First-principles data

[r2SCAN molecular dynamics] reconstructed OH-terminated a-InGaZnO4 surface, recoil ejection of Ga from the surface, kick along the outward normal to the Ga atom, which has 4 Ga-O bonds to the surface and lies 1.74 Å below the highest atom, 1.16 nm² cell at 0 K, one trajectory after a recoil of 16.41 eV (remark: a learned potential made the glass): Ga rise (t = 8.04 fs) = 0.54 Å, Ga rise (t = 16.53 fs) = 1.07 Å, Ga rise (t = 24.02 fs) = 1.51 Å, Ga rise (t = 34.52 fs) = 2.04 Å, Ga rise (t = 45.02 fs) = 2.51 Å, Ga rise (t = 57.02 fs) = 3.00 Å